1. the gas-phase protolysis MoH2(EtCp)2 + HI → MoH(EtCp)2I + H2: ωB97X-D3(BJ) Mo-I bond length in the first product (bond formed by the reaction) 2.78 Å, first-product Mayer bond order for the newly created Mo–I bond 0.86, Hirshfeld charge of Mo in the first product 0.39 e, interatomic distance for the second product's new H-H bond 0.76 Å, H–H Mayer bond order (newly formed bond, second product) 1.00